Relaxed structures from a DFT study of these cases:
- a regular Ge-Ge bond with added F near the interface of nitrided GeO2 on Ge(001)
- a regular Ge-Ge bond near the interface of nitrided GeO2 on Ge(001)

They can include metastable forms and reference structures, such as a clean host or a free molecule. Learned potentials proposed many of the starting structures, and made any amorphous part.

A periodic cell (FGe125H4N8O56, charge +1), relaxed in r2SCAN:
194
Lattice="11.3532 0 0 0 11.3532 0 0.4159 -0.037 28.0251" pbc="T T T"
O 5.57 0.036 0.121
O 11.344 5.969 0.143
O 5.662 5.455 0.169
Ge 1.203 0.965 0.824
Ge 10.203 4.318 0.819
Ge 6.925 6.586 0.759
Ge 4.517 10.064 0.772
Ge 4.441 4.396 0.94
Ge 10.671 10.599 0.902
Ge 1.446 6.985 1.01
Ge 7.376 1.566 1.209
F 8.671 2.87 1.484
Ge 5.877 8.472 2.057
Ge 0.277 2.824 2.172
Ge 8.613 5.629 2.242
Ge 0.129 8.66 2.192
Ge 2.945 11.282 2.228
Ge 8.824 11.331 2.333
Ge 5.698 2.834 2.381
Ge 2.952 5.646 2.38
Ge 10.06 7.139 3.578
Ge 4.431 7.163 3.632
Ge 7.316 9.838 3.58
Ge 4.323 1.347 3.705
Ge 10.138 1.514 3.708
Ge 1.599 4.168 3.732
Ge 7.235 4.233 3.734
Ge 1.607 9.883 3.725
Ge 0.135 5.67 5.019
Ge 5.862 11.284 5.011
Ge 0.186 0.022 5.08
Ge 8.678 2.846 5.14
Ge 5.828 5.713 5.077
Ge 3.03 8.498 5.129
Ge 8.676 8.485 5.095
Ge 2.981 2.774 5.176
Ge 7.259 1.366 6.479
Ge 4.425 4.255 6.5
Ge 10.091 4.287 6.517
Ge 1.583 7.043 6.482
Ge 7.246 7.098 6.526
Ge 4.455 9.924 6.515
Ge 10.114 9.939 6.485
Ge 1.557 1.382 6.581
Ge 0.141 2.844 7.949
Ge 5.847 2.813 7.887
Ge 2.997 5.649 7.936
Ge 8.677 5.693 7.926
Ge 0.181 8.495 7.884
Ge 3.02 11.323 7.936
Ge 8.687 11.337 7.921
Ge 5.839 8.507 7.959
Ge 4.426 1.408 9.323
Ge 7.253 4.254 9.303
Ge 10.112 7.107 9.327
Ge 1.612 9.875 9.337
Ge 10.076 1.421 9.379
Ge 1.583 4.235 9.365
Ge 4.411 7.075 9.38
Ge 7.279 9.929 9.35
Ge 5.847 0.003 10.735
Ge 0.174 5.695 10.747
Ge 0.184 11.299 10.725
Ge 3.013 2.8 10.756
Ge 8.638 2.887 10.763
Ge 5.854 5.64 10.765
Ge 3.005 8.49 10.828
Ge 8.695 8.505 10.753
Ge 1.617 1.333 12.149
Ge 7.188 1.477 12.155
Ge 4.431 4.208 12.179
Ge 10.068 4.333 12.162
Ge 1.566 7.056 12.245
Ge 7.289 7.079 12.173
Ge 4.485 9.933 12.199
Ge 10.126 9.896 12.173
Ge 8.669 0.059 13.432
Ge 11.475 2.793 13.409
Ge 3.083 -0.018 13.638
Ge 3.028 5.592 13.597
Ge 5.906 8.488 13.61
Ge 5.769 2.808 13.7
Ge 8.699 5.764 13.685
Ge 11.473 8.457 13.682
Ge 10.046 1.458 14.853
Ge 1.513 4.099 14.858
Ge 7.349 10.035 14.91
Ge 7.284 4.245 14.996
Ge 4.462 7.044 14.987
Ge 1.645 9.887 14.983
Ge 4.38 1.377 15.247
Ge 9.989 7.213 15.302
Ge 11.567 0.094 16.144
Ge 0.333 5.692 16.25
Ge 8.728 2.863 16.342
Ge 2.762 8.131 16.34
Ge 6.021 5.794 16.403
Ge 2.524 2.56 16.507
Ge 9.049 9.284 16.516
Ge 5.969 11.277 16.5
O 1.697 6.753 16.555
O 7.212 7.05 16.892
N 1.223 1.337 17.181
H 9.664 3.703 17.203
N 10.462 10.324 17.18
O 4.942 10.171 17.451
Ge 7.242 1.588 17.781
O 11.536 4.775 17.795
N 2.965 3.634 18.004
O 5.406 5.261 17.98
O 3.185 8.206 18.049
O 5.707 2.469 18.056
N 8.068 9.412 18.12
Ge 7.319 7.79 18.496
Ge 4.703 3.783 18.602
Ge 4.543 9.025 18.719
Ge 1.555 0.657 18.829
O 11.217 7.885 18.849
Ge 11.119 9.63 18.77
O 1.397 10.257 18.791
Ge 1.562 4.468 18.858
O 5.746 7.869 19.209
O 3.213 0.974 19.263
N 8.207 1.134 19.33
O 8.401 6.857 19.459
Ge 8.451 10.628 19.503
O 1.884 6.011 19.614
O 8.534 4.034 19.817
O 0.421 0.968 20.116
O 10.059 10.188 20.06
Ge 0.471 6.887 20.162
O 1 3.606 20.263
O 4.134 9.716 20.257
O 4.821 3.797 20.354
Ge 3.914 0.031 20.568
Ge 8.462 2.456 20.637
Ge 8.85 5.604 20.553
O 7.274 10.117 20.677
O 5.41 0.875 20.823
O 10.558 5.865 20.84
Ge 11.642 2.332 21.182
Ge 5.403 2.527 21.418
O 1.098 7.899 21.44
O 9.939 2.41 21.603
O 7.114 2.672 21.787
O 2.881 0.108 21.961
O 7.933 5.715 22.054
Ge 7.385 10.032 22.411
O 1.226 2.249 22.681
O 4.222 2.568 22.741
O 8.236 8.504 22.658
O 5.655 7.421 22.93
Ge 2.803 1.533 22.971
Ge 7.375 7.047 23.033
H 6.013 10.14 23.027
O 8.495 11.279 23.026
Ge 1.481 7.445 23.066
O 1.625 5.67 23.25
O 3.005 8.145 23.574
O 11.51 8.186 23.966
Ge 4.456 7.372 24.195
O 2.996 0.846 24.57
O 4.175 5.678 24.575
Ge 2.523 5.121 24.679
O 7.535 6.738 24.732
Ge 8.691 0.04 24.762
O 2.635 3.438 25.151
Ge 11.08 9.313 25.225
O 0.474 10.905 25.161
O 9.5 1.521 25.26
O 9.413 9.864 25.286
O 7.01 -0.009 25.362
H 7.09 3.967 25.485
O 10.249 5.863 25.55
N 8.071 4.128 25.677
O 4.879 8.202 25.692
Ge 2.044 0.003 25.768
Ge 8.511 5.855 25.846
O 1.749 6.118 25.891
O 5.049 1.936 26.124
O 2.576 9.758 26.209
Ge 8.957 2.749 26.426
Ge 3.425 2.554 26.494
Ge 11.536 6.554 26.468
Ge 6.368 0.931 26.684
O 11.342 8.289 26.66
Ge 3.846 8.824 26.977
N 2.251 1.244 27.097
O 10.345 3.473 27.263
O 8.344 6.778 27.338
N 7.745 1.834 27.439
H 10.484 10.344 27.55
O 3.686 3.743 27.763
O 3.032 7.498 27.829

A periodic cell (FGe125H4N8O56, net moment 1 μB), relaxed in r2SCAN:
194
Lattice="11.3532 0 0 0 11.3532 0 0.4159 -0.037 28.0251" pbc="T T T"
O 5.507 0.033 0.2
O 5.243 5.85 0.344
O 0.177 6.206 0.342
Ge 6.993 6.154 0.473
Ge 1.191 0.919 0.881
Ge 4.572 10.012 0.854
Ge 9.563 3.497 1.043
Ge 4.348 4.452 1.012
Ge 10.624 10.605 0.995
Ge 7.684 1.896 1.182
Ge 1.509 7.112 1.156
Ge 6.012 8.377 2.053
Ge 0.195 2.739 2.247
Ge 8.701 5.577 2.21
Ge 5.8 2.91 2.313
Ge 0.158 8.738 2.321
Ge 2.973 11.278 2.282
Ge 8.766 0.073 2.366
Ge 2.92 5.688 2.504
Ge 4.378 1.427 3.65
Ge 10.043 7.17 3.589
Ge 7.262 9.892 3.582
Ge 1.494 4.198 3.742
Ge 4.468 7.206 3.658
Ge 10.14 1.458 3.827
Ge 7.213 4.337 3.753
Ge 1.612 9.967 3.83
Ge 5.844 -0.005 5.038
Ge 2.964 2.814 5.138
Ge 0.082 5.702 5.072
Ge 5.809 5.767 5.144
Ge 8.646 8.542 5.096
Ge 0.181 0.034 5.224
Ge 8.659 2.892 5.153
Ge 3.039 8.526 5.168
Ge 7.242 1.415 6.503
Ge 4.394 4.28 6.511
Ge 1.571 7.076 6.504
Ge 10.089 9.931 6.545
Ge 4.448 9.97 6.539
Ge 1.58 1.442 6.617
Ge 10.057 4.316 6.559
Ge 7.245 7.151 6.556
Ge 5.818 2.847 7.915
Ge 0.166 8.505 7.937
Ge 3.014 0.004 7.977
Ge 8.666 0.018 7.951
Ge 0.135 2.886 7.984
Ge 2.978 5.675 7.962
Ge 8.655 5.731 7.968
Ge 5.833 8.553 7.992
Ge 7.225 4.287 9.327
Ge 4.418 1.435 9.359
Ge 10.069 1.449 9.398
Ge 1.568 4.273 9.401
Ge 4.396 7.109 9.395
Ge 10.094 7.125 9.37
Ge 1.597 9.907 9.364
Ge 7.265 9.968 9.387
Ge 5.834 0.033 10.778
Ge 2.996 2.825 10.786
Ge 8.62 2.915 10.783
Ge 5.832 5.672 10.795
Ge 11.504 5.717 10.787
Ge 8.683 8.538 10.79
Ge 0.169 11.328 10.76
Ge 2.99 8.519 10.853
Ge 1.602 1.361 12.182
Ge 7.177 1.508 12.184
Ge 4.417 4.229 12.202
Ge 10.047 4.352 12.191
Ge 7.268 7.111 12.196
Ge 10.115 9.926 12.208
Ge 4.469 9.957 12.226
Ge 1.543 7.087 12.261
Ge 11.455 2.817 13.448
Ge 8.652 0.084 13.466
Ge 2.992 5.609 13.599
Ge 5.882 8.508 13.642
Ge 3.069 0.004 13.669
Ge 5.755 2.833 13.732
Ge 8.676 5.789 13.705
Ge 11.469 8.486 13.717
Ge 10.03 1.479 14.888
Ge 1.509 4.119 14.888
Ge 7.337 10.047 14.934
Ge 7.268 4.274 15.021
Ge 4.411 7.051 14.982
Ge 1.643 9.911 15.025
Ge 4.373 1.388 15.277
Ge 9.983 7.222 15.311
Ge 11.556 0.114 16.178
Ge 0.331 5.719 16.276
Ge 8.717 2.899 16.365
Ge 5.96 5.813 16.396
Ge 2.764 8.152 16.389
Ge 2.516 2.57 16.539
Ge 9.056 9.29 16.522
Ge 5.972 11.292 16.534
O 1.65 6.82 16.63
O 7.046 7.18 16.815
N 1.21 1.355 17.217
H 9.657 3.741 17.215
N 10.458 10.332 17.205
O 4.973 10.188 17.515
Ge 7.235 1.623 17.796
O 11.52 4.784 17.804
N 2.949 3.643 18.036
O 5.381 5.29 17.992
O 5.7 2.502 18.083
O 3.248 8.195 18.085
N 8.086 9.393 18.122
Ge 7.312 7.779 18.458
Ge 4.689 3.811 18.631
Ge 4.586 9.033 18.779
Ge 11.101 9.644 18.809
O 1.384 10.262 18.809
Ge 1.552 0.661 18.859
Ge 1.534 4.467 18.88
O 11.226 7.907 18.915
O 8.443 6.659 19.13
O 3.216 0.971 19.271
N 8.217 1.139 19.317
O 5.798 7.885 19.292
Ge 8.419 10.634 19.489
O 1.877 6 19.633
O 8.614 3.959 19.745
O 10.018 10.203 20.083
O 0.432 0.954 20.162
Ge 0.488 6.898 20.217
O 0.905 3.61 20.256
O 4.13 9.735 20.298
O 4.798 3.826 20.382
Ge 8.856 5.572 20.41
Ge 3.912 0.056 20.6
Ge 8.465 2.437 20.639
O 7.13 10.2 20.564
O 10.52 5.909 20.842
O 5.397 0.919 20.851
Ge 11.625 2.325 21.218
Ge 5.391 2.566 21.457
O 1.176 7.849 21.496
O 9.92 2.373 21.64
O 7.115 2.717 21.777
O 7.789 5.698 21.789
O 2.869 0.142 21.98
O 8.169 8.484 22.311
Ge 7.222 9.964 22.288
O 1.223 2.281 22.7
O 4.21 2.592 22.776
Ge 7.561 6.994 22.944
H 5.845 9.942 22.899
Ge 2.793 1.552 23.019
O 8.261 11.216 22.977
Ge 1.567 7.404 23.135
O 5.864 7.26 23.235
O 1.644 5.628 23.332
O 3.151 8.043 23.546
O 11.604 8.222 23.959
H 8.273 3.852 24.331
O 8.569 6.701 24.303
Ge 4.521 7.265 24.336
O 2.953 0.849 24.6
O 4.2 5.573 24.648
Ge 8.551 11.284 24.707
Ge 2.524 5.097 24.789
O 9.396 1.419 25.06
O 9.375 9.784 25.145
Ge 11.059 9.294 25.219
O 2.591 3.413 25.255
N 8.222 4.018 25.334
O 0.446 10.892 25.258
O 6.917 11.241 25.418
Ge 8.729 5.719 25.717
Ge 2.036 -0.02 25.816
O 4.924 8.12 25.806
O 1.855 6.24 25.923
O 10.459 5.624 25.983
O 2.687 9.754 26.129
O 5.021 1.887 26.221
Ge 8.931 2.632 26.277
Ge 3.413 2.526 26.588
Ge 11.687 6.598 26.687
O 11.296 8.317 26.667
Ge 6.355 0.875 26.768
O 8.002 6.739 26.958
Ge 3.893 8.852 27.039
N 2.231 1.207 27.159
O 10.276 3.153 27.315
N 7.823 1.707 27.386
H 10.467 10.28 27.645
O 3.613 3.71 27.867
O 3.001 7.614 27.902
F 7.742 4.364 27.985

A periodic cell (FGe125H4N8O56, charge -1), relaxed in r2SCAN:
194
Lattice="11.3532 0 0 0 11.3532 0 0.4159 -0.037 28.0251" pbc="T T T"
O 3.06 3.444 0.036
O 5.511 11.329 0.28
O 0.142 6.17 0.442
Ge 1.151 0.92 0.882
Ge 9.583 3.486 1.049
Ge 4.38 4.177 1.003
F 7.833 6.392 0.968
Ge 1.566 7.099 1.048
Ge 4.551 9.984 0.997
Ge 10.624 10.581 1.018
Ge 7.692 1.902 1.249
Ge 6.107 8.369 2.054
Ge 8.785 5.526 2.203
Ge 0.189 2.734 2.262
Ge 0.234 8.724 2.296
Ge 2.944 11.315 2.292
Ge 8.776 0.057 2.405
Ge 5.804 2.823 2.444
Ge 3.059 5.715 2.382
Ge 10.095 7.176 3.573
Ge 7.214 9.937 3.642
Ge 1.567 4.251 3.66
Ge 4.505 7.263 3.652
Ge 4.363 1.378 3.75
Ge 7.203 4.368 3.759
Ge 10.143 1.463 3.854
Ge 1.613 9.984 3.85
Ge 0.143 5.72 5.04
Ge 5.865 0.011 5.126
Ge 2.965 2.856 5.131
Ge 5.81 5.804 5.145
Ge 8.664 8.561 5.068
Ge 0.178 0.04 5.241
Ge 8.662 2.92 5.152
Ge 3.043 8.528 5.163
Ge 7.247 1.467 6.546
Ge 4.404 4.31 6.518
Ge 10.099 4.332 6.537
Ge 1.58 7.1 6.52
Ge 1.59 1.463 6.616
Ge 7.273 7.168 6.552
Ge 10.086 9.939 6.558
Ge 4.454 9.959 6.568
Ge 5.824 2.891 7.937
Ge 8.684 5.743 7.949
Ge 0.169 8.522 7.944
Ge 3.025 0.018 7.972
Ge 8.672 0.038 7.958
Ge 0.148 2.898 7.981
Ge 2.99 5.698 7.968
Ge 5.854 8.552 8.001
Ge 7.245 4.32 9.336
Ge 4.426 1.452 9.361
Ge 10.08 1.465 9.406
Ge 1.579 4.288 9.404
Ge 4.413 7.119 9.41
Ge 10.1 7.141 9.374
Ge 1.603 9.929 9.369
Ge 7.275 9.983 9.397
Ge 0.178 -0.009 10.765
Ge 5.84 0.05 10.778
Ge 3.004 2.836 10.787
Ge 8.63 2.931 10.784
Ge 5.852 5.693 10.806
Ge 11.509 5.73 10.782
Ge 3.002 8.539 10.85
Ge 8.69 8.55 10.796
Ge 1.61 1.376 12.191
Ge 7.188 1.52 12.187
Ge 4.432 4.237 12.2
Ge 10.057 4.367 12.197
Ge 7.278 7.129 12.214
Ge 10.125 9.94 12.213
Ge 4.479 9.974 12.232
Ge 1.546 7.103 12.252
Ge 8.659 0.095 13.469
Ge 11.463 2.831 13.451
Ge 2.993 5.617 13.574
Ge 5.888 8.524 13.648
Ge 3.077 0.016 13.674
Ge 5.77 2.846 13.736
Ge 8.686 5.801 13.714
Ge 11.48 8.5 13.718
Ge 10.039 1.49 14.891
Ge 1.52 4.136 14.886
Ge 7.348 10.057 14.946
Ge 7.283 4.281 15.038
Ge 4.404 7.051 14.962
Ge 1.659 9.916 15.036
Ge 4.385 1.399 15.281
Ge 9.994 7.238 15.316
Ge 11.568 0.123 16.173
Ge 0.346 5.74 16.266
Ge 8.73 2.901 16.382
Ge 5.94 5.816 16.38
Ge 2.784 8.15 16.394
Ge 2.529 2.582 16.535
Ge 9.071 9.303 16.53
Ge 5.98 11.3 16.539
O 1.658 6.833 16.669
O 6.959 7.246 16.773
N 1.227 1.361 17.217
H 9.673 3.743 17.229
N 10.468 10.354 17.214
O 5.011 10.199 17.555
Ge 7.25 1.613 17.809
O 11.522 4.795 17.789
O 5.367 5.295 17.987
O 5.729 2.513 18.115
N 2.948 3.626 18.062
O 3.302 8.173 18.085
N 8.12 9.376 18.15
Ge 7.332 7.756 18.421
Ge 4.695 3.813 18.64
Ge 1.599 0.651 18.843
Ge 4.632 9.013 18.788
Ge 11.121 9.656 18.802
O 1.414 10.253 18.796
Ge 1.52 4.457 18.874
O 8.476 6.545 18.913
O 11.233 7.917 18.907
O 3.268 0.946 19.247
N 8.212 1.108 19.344
O 5.852 7.877 19.32
Ge 8.438 10.607 19.526
O 1.863 5.982 19.648
O 8.672 3.927 19.748
O 10.056 10.207 20.096
O 0.509 0.939 20.172
O 0.786 3.637 20.227
Ge 0.479 6.901 20.207
Ge 8.839 5.586 20.315
O 4.168 9.717 20.309
O 4.795 3.808 20.394
Ge 3.95 0.043 20.591
Ge 8.494 2.415 20.646
O 7.203 10.12 20.641
O 5.442 0.899 20.848
O 10.464 5.983 20.845
Ge 11.646 2.311 21.213
Ge 5.421 2.549 21.452
O 7.595 5.87 21.503
O 1.21 7.844 21.471
O 9.942 2.301 21.654
O 7.143 2.728 21.777
O 2.899 0.153 21.962
Ge 7.173 9.959 22.376
O 8.079 8.482 22.612
O 1.272 2.314 22.677
O 4.265 2.557 22.79
Ge 7.508 6.884 22.931
H 5.751 9.963 22.885
Ge 2.822 1.548 23.025
Ge 1.644 7.396 23.095
O 8.209 11.191 23.097
O 1.869 5.646 23.322
O 5.807 6.937 23.352
O 3.198 8.101 23.514
O 8.729 6.222 23.973
O 11.631 8.085 23.953
H 8.332 3.58 24.272
Ge 4.503 7.347 24.434
O 2.906 0.796 24.584
Ge 8.563 11.13 24.819
Ge 2.424 5.068 24.913
O 0.418 10.779 25.146
O 9.494 1.193 25.24
O 2.801 3.381 25.209
O 3.943 5.881 25.225
Ge 11.081 9.165 25.208
O 9.374 9.601 25.169
N 8.307 3.793 25.262
Ge 8.461 5.563 25.571
O 6.96 11.14 25.573
O 4.937 8.417 25.744
Ge 1.954 11.298 25.791
O 1.032 5.434 25.865
O 7.101 6.474 26.139
O 2.606 9.751 26.19
O 4.969 1.743 26.252
Ge 8.969 2.497 26.316
Ge 3.377 2.424 26.613
O 11.373 8.202 26.647
O 9.746 5.907 26.694
Ge 11.378 6.45 26.831
Ge 6.341 0.828 26.862
N 2.096 1.183 27.113
Ge 3.843 8.882 27.095
O 10.281 3.133 27.314
N 7.741 1.799 27.458
Ge 6.077 6.565 27.593
O 2.867 7.468 27.577
H 10.491 10.224 27.658
O 5.967 4.786 27.882

A periodic cell (FGe125H4N8O56, charge +1), relaxed in HSE06:
194
Lattice="11.3532 0 0 0 11.3532 0 0.4159 -0.037 28.0251" pbc="T T T"
O 5.643 0.081 0.19
O 5.674 5.459 0.23
O 0.112 6.14 0.209
Ge 1.204 0.948 0.85
Ge 6.925 6.602 0.789
Ge 4.559 10.089 0.806
Ge 10.672 10.59 0.944
Ge 10.011 4.06 0.964
Ge 4.451 4.41 0.992
Ge 1.486 7.058 1.042
Ge 7.249 1.452 1.183
F 8.631 2.821 1.54
Ge 5.882 8.471 2.098
Ge 0.289 2.768 2.243
Ge 8.614 5.657 2.277
Ge 0.166 8.688 2.255
Ge 2.961 11.29 2.252
Ge 8.807 11.325 2.347
Ge 5.701 2.839 2.417
Ge 2.954 5.68 2.4
Ge 10.082 7.153 3.602
Ge 7.315 9.835 3.614
Ge 4.319 1.36 3.74
Ge 1.598 4.191 3.745
Ge 4.435 7.164 3.67
Ge 10.121 1.487 3.754
Ge 7.243 4.238 3.761
Ge 1.623 9.914 3.775
Ge 0.134 5.676 5.044
Ge 5.859 11.288 5.036
Ge 0.184 0.023 5.126
Ge 5.831 5.716 5.105
Ge 8.681 8.483 5.12
Ge 2.97 2.791 5.196
Ge 8.679 2.853 5.17
Ge 3.038 8.507 5.161
Ge 7.256 1.371 6.5
Ge 4.422 4.263 6.522
Ge 10.094 4.294 6.541
Ge 1.584 7.05 6.502
Ge 4.457 9.932 6.544
Ge 10.114 9.934 6.515
Ge 1.551 1.4 6.609
Ge 7.248 7.101 6.551
Ge 8.686 -0.01 7.94
Ge 5.843 2.819 7.904
Ge 8.679 5.698 7.948
Ge 0.182 8.495 7.909
Ge 0.138 2.856 7.977
Ge 2.997 5.658 7.956
Ge 5.841 8.512 7.981
Ge 3.017 11.333 7.953
Ge 4.423 1.416 9.339
Ge 7.25 4.26 9.316
Ge 10.113 7.11 9.349
Ge 10.071 1.43 9.397
Ge 1.582 4.247 9.385
Ge 4.409 7.084 9.397
Ge 1.61 9.883 9.353
Ge 7.279 9.937 9.368
Ge 5.846 0.011 10.747
Ge 0.18 11.307 10.737
Ge 3.011 2.809 10.768
Ge 8.633 2.894 10.779
Ge 5.852 5.647 10.776
Ge 0.174 5.701 10.767
Ge 3.002 8.499 10.842
Ge 8.696 8.514 10.766
Ge 1.613 1.343 12.157
Ge 7.182 1.486 12.169
Ge 4.431 4.215 12.187
Ge 10.062 4.341 12.175
Ge 7.287 7.088 12.178
Ge 4.482 9.944 12.206
Ge 10.124 9.905 12.183
Ge 1.566 7.065 12.259
Ge 8.667 0.068 13.44
Ge 11.469 2.799 13.416
Ge 3.08 -0.004 13.639
Ge 3.032 5.6 13.603
Ge 5.905 8.5 13.611
Ge 5.76 2.814 13.71
Ge 8.691 5.772 13.69
Ge 11.468 8.466 13.686
Ge 10.044 1.464 14.865
Ge 1.514 4.106 14.857
Ge 7.344 10.043 14.914
Ge 7.277 4.253 14.999
Ge 4.469 7.053 14.987
Ge 1.643 9.898 14.976
Ge 4.369 1.387 15.254
Ge 9.98 7.222 15.296
Ge 11.563 0.09 16.15
Ge 0.335 5.712 16.23
Ge 8.724 2.875 16.345
Ge 2.764 8.147 16.323
Ge 6.021 5.803 16.406
Ge 2.506 2.56 16.513
O 1.678 6.792 16.523
Ge 9.042 9.282 16.513
Ge 5.963 11.289 16.499
O 7.223 7.034 16.915
N 1.227 1.323 17.18
H 9.655 3.72 17.209
N 10.462 10.307 17.167
O 4.964 10.189 17.471
Ge 7.226 1.608 17.773
O 11.536 4.789 17.761
O 5.35 5.263 17.95
O 5.696 2.494 18.032
N 2.938 3.619 18.017
O 3.184 8.238 18.026
N 8.077 9.407 18.122
Ge 7.319 7.795 18.504
Ge 4.679 3.787 18.592
Ge 4.538 9.037 18.714
Ge 1.553 0.65 18.826
Ge 1.534 4.47 18.845
Ge 11.101 9.636 18.767
O 1.374 10.26 18.781
O 11.2 7.901 18.888
O 5.739 7.881 19.185
O 3.201 0.956 19.279
N 8.178 1.148 19.321
O 8.363 6.858 19.494
Ge 8.435 10.646 19.486
O 1.86 6.004 19.603
O 8.548 4.046 19.837
O 10.045 10.231 20.036
O 0.444 0.969 20.123
O 0.896 3.621 20.219
Ge 0.475 6.898 20.18
O 4.812 3.792 20.338
O 4.129 9.722 20.251
Ge 3.905 0.028 20.583
Ge 8.447 2.463 20.63
Ge 8.854 5.613 20.571
O 7.265 10.138 20.66
O 5.386 0.887 20.837
O 10.552 5.898 20.854
Ge 11.62 2.335 21.168
Ge 5.386 2.538 21.415
O 1.138 7.883 21.451
O 9.922 2.374 21.586
O 7.095 2.685 21.766
O 2.89 0.11 21.985
O 7.961 5.719 22.079
Ge 7.362 10.024 22.388
O 1.229 2.274 22.643
O 8.237 8.517 22.621
O 4.201 2.582 22.727
Ge 2.789 1.548 22.963
O 5.708 7.401 22.989
H 5.987 10.101 23.003
O 8.427 11.286 23.034
Ge 7.428 7.054 23.057
Ge 1.508 7.463 23.085
O 1.637 5.697 23.302
O 3.044 8.143 23.571
O 11.54 8.248 23.942
Ge 4.482 7.38 24.219
O 2.944 0.923 24.581
O 4.193 5.693 24.594
Ge 2.537 5.169 24.73
O 7.691 6.788 24.742
Ge 8.646 0.033 24.758
O 9.425 1.524 25.248
O 2.619 3.502 25.236
Ge 11.087 9.35 25.205
O 0.483 10.934 25.185
O 9.421 9.889 25.264
H 7.17 4.043 25.378
O 6.983 11.315 25.399
N 8.115 4.176 25.709
O 10.331 5.869 25.707
O 4.903 8.215 25.708
Ge 2.043 0.045 25.784
Ge 8.588 5.891 25.9
O 1.81 6.234 25.901
O 4.986 1.878 26.147
O 2.661 9.832 26.192
Ge 8.922 2.744 26.426
Ge 3.4 2.575 26.54
Ge 11.618 6.635 26.561
O 11.37 8.368 26.641
Ge 6.344 0.941 26.683
Ge 3.896 8.885 26.982
N 2.225 1.269 27.128
O 10.297 3.371 27.34
N 7.697 1.861 27.44
O 8.317 6.818 27.367
H 10.487 10.315 27.596
O 3.724 3.72 27.821
O 3.089 7.621 27.902
